First-principles data

1. MgNiP (space group Pnma, no. 62), (210)-oriented surface: PET-MAD transition-state energy for splitting H2O by a learned potential, which relaxed the structures -0.34 eV, adsorption energy of whole H2O by a learned potential, which relaxed the structures -0.98 eV, energy of H2O's fragments side by side by a learned potential, which relaxed the structures -1.12 eV